Calculations on orthorhombic TaNb3As2Sb2 (space group Pmm2, No. 25) with LDA (remark: doubtful: it includes the strain energy of another functional's geometry) yield an E_f of -0.4 eV/atom. With PBE, we obtain for monoclinic Pt4Si3Ge (space group Pm, No. 6) an E_f of -0.6 eV/atom. Calculations on a sheet of Ti5AlI2 (space group I4/mmm) (1 layer) with LDA (remark: doubtful: it includes the strain energy of another functional's geometry) yield an E_f of -0.5 eV/atom. Calculations on a 2D form of Mo3SeS5 with r2SCAN+rVV10 (remark: doubtful: it includes the strain energy of another functional's geometry) yield an E_f of -0.9 eV/atom. With AM05, we obtain for W2HfTiO8 (space group Cmm2) (remark: doubtful: it includes the strain energy of another functional's geometry) an E_f of -2.5 eV/atom. Calculations on tetragonal Co2Ni2AlIn3 (space group I4mm, No. 107) with RPBE (remark: doubtful: it includes the strain energy of another functional's geometry) yield an E_f of 0.0 eV/atom. With MACE-MPA-0 (machine-learned potential), we obtain for RuFeCoSi (space group F-43m) an E_f of -0.3 eV/atom. With PET-OMat-S+D3(BJ) (machine-learned potential), we obtain for trigonal Cd6S3TeSe2 (space group P31m, No. 157) an E_f of -0.6 eV/atom.